1. Zr4RuPt3Si4 (space group Pm), +3% uniaxial strain along [010], other dimensions held: SevenNet-0 (machine-learned potential) E_strain 8.795 meV atom⁻¹, longitudinal stress in uniaxial tension (+) or compression (−) 5.485 GPa